| Crystal | Symmetry | System | Method | Remark | Result |
|---|---|---|---|---|---|
| a-ZrO2/a-SiO2 stack | - | O atom (bonded to 1 H at 0.97 Å and 3 Zr at 2.16 to 2.37 Å; bonded to the added H; 4.5 Å into the amorphous ZrO2 from the interface) at interstitial H (charge +1; 4.6 Å into the amorphous ZrO2 from the interface) in a stack | PBEsol ΔSCF on HSE06 geometries | atoms' shifts narrowly missed their lab check; one small model of the interface | oxygen 1s binding energy minus its average over the interior of the amorphous ZrO2 lacking the defect 1.77 eV; oxygen 1s chemical shift excluding final-state screening, referred to the average photoemission line inside the amorphous ZrO2 film without the defect 1.03 eV; ΔBE(O 1s), final-state component, w.r.t. avg. BE inside defect-free a-ZrO2 0.74 eV |
| a-Al2O3/a-InGaZn4O7 stack | - | O atom (bonded to 2 Al at 1.79 to 1.80 Å and 1 Zn at 1.92 Å; bonded to the added Zn; 2.4 Å into the amorphous Al2O3 from the interface) at Zn on Al's site (charge -1; 2.1 Å into the amorphous Al2O3 from the interface) in a stack | HSE06 ΔSCF | atoms' shifts narrowly missed their lab check; one small model of the interface | oxygen 1s binding energy minus its average over the interior of the amorphous Al2O3 lacking the defect -0.17 eV |
| a-Ga2O3 | - | O atom (neighbours Ga at 1.87 Å (which has 4 O), Ga at 1.88 Å (4 O), Ga at 1.91 Å (4 O); 2.2 Å from the defect) at an O vacancy holding one H (charge +1; as H on metal; the missing O was bonded to 3 Ga; nearest metals Ga at 2.0 Å, Ga at 2.0 Å, Ga at 2.2 Å, Ga at 3.1 Å and Ga at 3.3 Å) | HSE06 ΔSCF on r²SCAN geometries | not checked against measurements; a learned potential made the glass; without the cell's charged background, about 0.2 eV higher per unit of positive charge | ΔBE(O 1s) relative to the O mean in the defect-free film 0.90 eV |
| amorphous In2O3 | - | O atom (neighbours In at 2.12 Å (which has 6 O), In at 2.13 Å (5 O), In at 2.17 Å (6 O), In at 2.17 Å (6 O)), defect-free, quenched sample 6 | r²SCAN ΔSCF | not checked against measurements; a learned potential made the glass | ΔBE(O 1s) relative to the O mean in the defect-free film 0.01 eV |
| In-Ga-Zn oxide (amorphous, 2:1:2 metal atomic ratio) | - | O atom (neighbours Ga at 1.83 Å (which has 4 O), Zn at 1.93 Å (5 O), In at 2.27 Å (6 O); H at 2.24 Å; 2.24 Å from the defect) at an O vacancy with one H 2.9 Å away (charge -1; as H on metal; the missing O was bonded to 2 Ga and 1 Zn; the metals nearest to the vacant site are In at 2.1 Å, In at 2.1 Å, Zn at 2.2 Å, Zn at 3.3 Å and Ga at 3.4 Å) | LAK ΔSCF on r²SCAN geometries | not checked against measurements; a learned potential made the glass; it may ionize in a larger cell; metals trap two of the electrons, and in HSE06 such forms are almost never as stable as charge +1; includes a lasting rearrangement of the glass; without the cell's charged background, about 0.2 eV higher per unit of positive charge | ΔBE(O 1s) relative to the O mean in the defect-free film -0.77 eV |
| zinc-blende AlAs | F-43m | O on As's site next to a vacancy of Al, charge -2, atom: O with 3 Al at 1.91 Å, part of the defect | PBEsol ΔSCF on r²SCAN geometries | such values missed their lab check; one k-point can split like atoms by about 0.3 eV | O 1s core-level binding energy shift relative to substitutional O on the As site in charge state +1 -0.77 eV |
| a-InZnO (In:Zn = 1:1) | - | O atom (neighbours Zn at 1.91 Å (which has 4 O), Zn at 1.91 Å (4 O), In at 2.11 Å (5 O); 3.05 Å from the defect) at interstitial H (charge -1; as H on metal; nearest metals Zn at 1.6 Å, Zn at 1.7 Å, In at 3.3 Å, Zn at 3.5 Å and In at 3.6 Å) | r²SCAN ΔSCF | not checked against measurements; a learned potential made the glass; usually not the lowest form at this charge; without the cell's charged background, about 0.2 eV higher per unit of positive charge | ΔBE(O 1s) relative to the O mean in the defect-free film -0.31 eV |
| amorphous InGaZnO4 surface at a coverage of 6.9 OH per nm² | - | O atom (in Cl2HOTi; bonded to H and Ti, and to Ga of the surface) of the adsorbed product of the step O-TiCl3* + H2O → O-TiCl2(OH)* + HCl (earlier: TiCl4 binds at O-H and loses Cl as HCl), adsorption density 0.86 nm⁻² | PBEsol ΔSCF on r²SCAN+rVV10 geometries | not checked against measurements; one small patch, and a learned potential made the glass; the surface is metastable, as it has a lower form; the product may have lower forms | O 1s core-level shift with respect to O bound to 2 H atoms in gaseous H2O -2.67 eV |
| Al2O3 on Al0.25Ga0.75N(0001) | - | O atom (bonded to 3 Al at 1.83 to 2.03 Å; 1.4 Å from the defect's centre; 2.4 Å into the amorphous Al2O3 from the interface at the N face (000-1) of Al0.25Ga0.75N) at an O vacancy (charge +2; 1.7 Å into the amorphous Al2O3 from the interface at the N face (000-1) of Al0.25Ga0.75N) in a stack | HSE06 ΔSCF | atoms' shifts narrowly missed their lab check; one small model of the interface; the glass has partly ordered; includes a wider rearrangement of the stack | oxygen 1s binding energy minus its average over the interior of the amorphous Al2O3 lacking the defect 1.30 eV |
| In-Ga-Zn oxide (amorphous, 5:1:6 metal atomic ratio) | - | O atom (of a hydroxyl; neighbours In at 2.14 Å (which has 5 O), In at 2.18 Å (6 O), In at 2.59 Å (6 O); H at 1.003 Å; 1.0 Å from the defect) at interstitial H (charge -1; as a hydroxyl; nearest metals In at 2.6 Å, In at 2.6 Å, In at 2.6 Å, Ga at 2.7 Å and Zn at 2.9 Å) | LAK ΔSCF on r²SCAN geometries | a learned potential made the glass; it may ionize in a larger cell; metals trap two of the electrons, and in HSE06 such forms are almost never as stable as charge +1; includes a lasting rearrangement of the glass; without the cell's charged background, about 0.2 eV higher per unit of positive charge | ΔBE(O 1s) relative to the O mean in the defect-free film 1.34 eV |
| amorphous In-Zn oxide (In:Zn = 1:3) | - | O atom (neighbours Zn at 1.97 Å (which has 4 O), In at 2.04 Å (4 O), In at 2.10 Å (6 O); 2.36 Å from the defect) at interstitial H (charge -1; as H on metal; nearest metals Zn at 1.6 Å, Zn at 1.7 Å, Zn at 2.0 Å, Zn at 2.6 Å and Zn at 3.4 Å) | r²SCAN ΔSCF | not checked against measurements; a learned potential made the glass; usually not the lowest form at this charge; without the cell's charged background, about 0.2 eV higher per unit of positive charge | ΔBE(O 1s) relative to the O mean in the defect-free film -0.50 eV |
| Pt(111)/a-HfO2/Pt(111) | - | O atom (bonded to 1 H at 0.99 Å and 3 Hf at 2.23 to 2.66 Å; bonded to the added H; 2.8 Å into the amorphous HfO2 from the electrode's outer plane) at H on O's site (1.9 Å into the amorphous HfO2 from the electrode's outer plane) in a stack | LAK ΔSCF on r²SCAN geometries | atoms' shifts narrowly missed their lab check; one small model of the interface; the stack has a lower, rebuilt form; includes a wider rearrangement of the stack; atoms move off their sites; the shift's zero is unsure by a few tenths of an eV | O 1s CLS vs. the mean BE 3–5.5 Å from the metal in defect-free a-HfO2 1.09 eV |
| a-Al2O3/a-InGaZnO4 stack | - | O atom (bonded to 1 O at 1.45 Å and 2 Zn at 2.15 to 2.17 Å; bonded to the added O; 5.4 Å into the amorphous InGaZnO4 from the interface) at interstitial O (charge 0; 5.3 Å into the amorphous InGaZnO4 from the interface) in a stack | PBEsol ΔSCF on HSE06 geometries | atoms' shifts narrowly missed their lab check; one small model of the interface; includes a wider rearrangement of the stack | O 1s CLS vs. the same atom with the defect absent 1.44 eV; initial-state O 1s binding energy shift relative to the same atom in the defect-free structure 1.14 eV; ΔE_B^final(O 1s), screening term only, vs. the same atom without the defect 0.30 eV |
| Al2O3/4H-SiC(0001) stack | - | O atom (bonded to 3 Al at 1.80 to 1.87 Å; 2.6 Å from the defect's centre; 2.8 Å into the amorphous Al2O3 from the interface at the Si face (0001) of 4H-SiC) at interstitial H (charge -1; 2.8 Å into the amorphous Al2O3 from the interface at the Si face (0001) of 4H-SiC) in a stack | HSE06 ΔSCF | atoms' shifts narrowly missed their lab check; one small model of the interface; includes a wider rearrangement of the stack; atoms move off their sites | oxygen 1s binding energy minus its average over the interior of the amorphous Al2O3 lacking the defect -1.57 eV |
| hydroxylated (001) face of monoclinic-phase HfO2 bearing 7.6 bridging OH groups per square nanometer | - | O atom (in C9H21O3Ti; bonded to C and Ti; one of 2 alike) of the adsorbed product of the step O-H* + Ti(OiPr)4 → O-Ti(OiPr)3* + iPrOH, adsorption density 0.95 nm⁻² | HSE06 ΔSCF on r²SCAN+rVV10 geometries | not checked against measurements; the product may have lower forms | O 1s BE shift vs. O bound to C and Ti in TTIP vapor -0.45 eV |
| A-lanthanum oxide | - | F(O)–Al(La) pair, charge +1, on the O site with 6 La at 2.73 Å, atom: O with 1 Al at 1.80 Å and 3 La at 2.53 to 2.69 Å, 1.8 Å from the defect | PBEsol ΔSCF on r²SCAN geometries | such values missed their lab check | O 1s core-level shift relative to the same site in the perfect crystal 0.43 eV; O 1s core-level shift with respect to the site-averaged pristine bulk value 0.56 eV |
| amorphous Al2O3 on amorphous SiO2 | - | O atom (bonded to 3 Al at 1.81 to 1.95 Å; 2.0 Å from the defect's centre; 3.0 Å into the amorphous Al2O3 from the interface) at an O vacancy (charge +2; 3.7 Å into the amorphous Al2O3 from the interface) in a stack | r²SCAN ΔSCF on HSE06 geometries | atoms' shifts narrowly missed their lab check; one small model of the interface; includes a wider rearrangement of the stack | oxygen 1s binding energy minus its average over the interior of the amorphous Al2O3 lacking the defect 0.97 eV |
| SiO2 on 3C-SiC(001) | - | O atom (bonded to 2 Si at 1.60 to 1.63 Å with an angle of 120°; at the interface) in a stack | r²SCAN ΔSCF on HSE06 geometries | atoms' shifts narrowly missed their lab check; one small model of the interface | core-level shift (CLS) of O 1s from its mean binding energy at interior sites of the amorphous SiO2 -0.83 eV |
| In-Ga-Zn oxide (amorphous, 1:3:2 metal atomic ratio) | - | O atom (neighbours Ga at 1.86 Å (which has 4 O), Zn at 2.03 Å (4 O), Zn at 2.11 Å (4 O), In at 2.27 Å (6 O)), pristine, quenched model 8 | r²SCAN ΔSCF | not checked against measurements; a learned potential made the glass | ΔBE(O 1s) relative to the O mean in the defect-free film 0.15 eV |
| W(110)/a-SiO2/W(110) (+1.8 O/nm²) | - | O atom (bonded to 2 Si at 1.61 to 1.67 Å with an angle of 126°; 2.4 Å from the defect's centre; 3.4 Å into the amorphous SiO2 from the electrode's outer plane) at an O vacancy (1.7 Å into the amorphous SiO2 from the electrode's outer plane) in a stack | LAK ΔSCF on r²SCAN geometries | atoms' shifts narrowly missed their lab check; one small model of the interface; the stack has a lower, rebuilt form | O 1s CLS vs. the same atom with the defect absent -0.82 eV |
| In-Ga-Zn oxide (amorphous, 3:2:1 metal atomic ratio) | - | O atom (neighbours Ga at 2.02 Å (which has 5 O), In at 2.09 Å (5 O), In at 2.12 Å (4 O), In at 2.35 Å (6 O)), pristine, quenched model 5 | LAK ΔSCF on r²SCAN geometries | not checked against measurements; a learned potential made the glass | ΔBE(O 1s) relative to the O mean in the defect-free film -0.11 eV |
| a-GaZnO (Ga:Zn = 5:1) | - | O atom (neighbours Ga at 1.83 Å (which has 4 O), Zn at 1.91 Å (3 O), Ga at 1.99 Å (5 O); 2.87 Å from the defect) at an O vacancy holding one H (charge +1; as H on metal; the missing O was bonded to 2 Ga and 1 Zn; nearest metals Ga at 2.0 Å, Ga at 2.0 Å, Zn at 2.6 Å, Ga at 3.1 Å and Ga at 3.3 Å) | HSE06 ΔSCF on r²SCAN geometries | not checked against measurements; a learned potential made the glass; without the cell's charged background, about 0.2 eV higher per unit of positive charge | ΔBE(O 1s) relative to the O mean in the defect-free film 0.22 eV |
| In-Ga-Zn oxide (amorphous, 2:1:3 metal atomic ratio) | - | O atom (of those within 4 Å) whose 1s level changes most at an O vacancy holding two H (charge 0) | LAK ΔSCF on r²SCAN geometries | not checked against measurements; a learned potential made the glass | average O 1s chemical shift from the mean oxygen binding energy in the defect-free film (7 sites) -0.03 eV; ΔBE(O 1s) relative to the O mean in the defect-free film (min of 7 sites) -0.44 eV; O 1s core-level shift (CLS) from the mean O 1s BE of the defect-free film, maximum across 7 sites 0.42 eV; O 1s binding energy shift scatter (1σ, 7 sites) 0.36 eV |
| alpha-Al2O3 | R-3c | Y on Al's site next to Zr on Al's site, charge +1, atom: O with 2 Al at 1.87 to 1.88 Å, 1 Zr at 2.12 Å and 1 Y at 2.35 Å, 2.1 Å from the defect | HSE06 ΔSCF on r²SCAN geometries | such values missed their lab check | O 1s core-level binding energy shift from the defect-free crystal 0.12 eV |
| amorphous In-Ga-Zn oxide (In:Ga:Zn = 1:1:2) | - | O atom (neighbours Ga at 1.86 Å (which has 4 O), Zn at 1.97 Å (4 O), Zn at 2.10 Å (4 O), In at 2.39 Å (6 O)), defect-free, quenched sample 7 | LAK ΔSCF on r²SCAN geometries | not checked against measurements; a learned potential made the glass | ΔBE(O 1s) relative to the O mean in the defect-free film 0.46 eV |
| cubic yttrium oxide | - | Zr(Y)–F(O) pair, charge -2, on the Y site with 6 O at 2.25 to 2.33 Å, atom: O with 1 Zr at 2.11 Å and 3 Y at 2.22 to 2.33 Å, 2.1 Å from the defect | r²SCAN ΔSCF | such values missed their lab check; the ground state's spin is unsure | O 1s core-level binding energy shift from the defect-free crystal -0.39 eV; initial-state O 1s binding-energy shift with respect to the pristine crystal -0.23 eV; core-hole screening component of the oxygen 1s XPS chemical shift vs. the defect-free crystal -0.16 eV |
| In-Ga-Zn oxide (amorphous, 2:3:1 metal atomic ratio) | - | O atom (neighbours Ga at 1.79 Å (which has 4 O), In at 2.01 Å (5 O), Zn at 2.03 Å (5 O); 2.15 Å from the defect) at an O vacancy holding one H (charge +1; as H on metal; the missing O was bonded to 2 In and 2 Ga; nearest metals In at 2.1 Å, Ga at 2.2 Å, Ga at 2.4 Å, In at 2.5 Å and Zn at 2.9 Å) | HSE06 ΔSCF on r²SCAN geometries | not checked against measurements; a learned potential made the glass; without the cell's charged background, about 0.2 eV higher per unit of positive charge | ΔBE(O 1s) relative to the O mean in the defect-free film -0.45 eV |
| β-phase Ga2O3(-201) with an amorphous Al2O3 overlayer | - | O atom (bonded to 2 Al at 1.85 to 1.93 Å and 2 Ga at 2.09 to 2.23 Å; 2.7 Å from the defect's centre; 1.2 Å into the amorphous Al2O3 from the interface) at interstitial H (charge +1; 0.1 Å into the amorphous Al2O3 from the interface) in a stack | r²SCAN ΔSCF on HSE06 geometries | atoms' shifts narrowly missed their lab check; one small model of the interface; the glass has partly ordered; includes this model's interface dipole | E_B shift of O 1s referenced to the mean line in β-Ga2O3 without the defect 0.98 eV |
| a-HfO2/a-Al2O3 stack | - | O atom (bonded to 4 Hf at 2.13 to 2.30 Å; 3.4 Å from the defect's centre; 1.4 Å into the amorphous HfO2 from the interface) at interstitial H (charge +1; 1.9 Å into the amorphous HfO2 from the interface) in a stack | HSE06 ΔSCF | atoms' shifts narrowly missed their lab check; one small model of the interface; includes a wider rearrangement of the stack | O 1s CLS vs. the same atom with the defect absent 0.39 eV |
| bare GaAs(110) | - | O atom (in OH; bonded to H, and to Ga of the surface) of the adsorbed product of the step H2O → OH* + H* (H2O dissociates at a bond to H), coverage 0.74 per nm² | HSE06 ΔSCF on r²SCAN+rVV10 geometries | not checked against measurements; the product may have lower forms | O 1s core-level shift with respect to O bound to 2 H atoms in gaseous H2O -4.84 eV |
| a-HfO2/a-InGaZnO4 stack | - | O atom (bonded to 2 Ga at 1.88 to 2.06 Å, 1 In at 2.22 Å and 1 Zn at 2.29 Å; 4.7 Å from the defect's centre; 1.6 Å into the amorphous InGaZnO4 from the interface) at a Ga vacancy with added 2 H (charge -1; 4.0 Å into the amorphous InGaZnO4 from the interface) in a stack | HSE06 ΔSCF | atoms' shifts narrowly missed their lab check; one small model of the interface; includes a wider rearrangement of the stack; the passivant doesn't stay bonded at the defect | O 1s CLS vs. the same atom with the defect absent 0.64 eV |
| bare Ge(100), with buckled dimers (p(2×2)) | - | O atom (bonded to O, and to Ge of the surface; one of 2 alike) of intact adsorbed O3, coverage 0.78 per nm² | PBEsol ΔSCF on r²SCAN+rVV10 geometries | not checked against measurements; at best metastable, as a reacted form is lower; less sure, as electrons probably drifted into a level that the hole pulls down | O 1s binding energy shift relative to O bonded to O in gas-phase O3 -5.65 eV |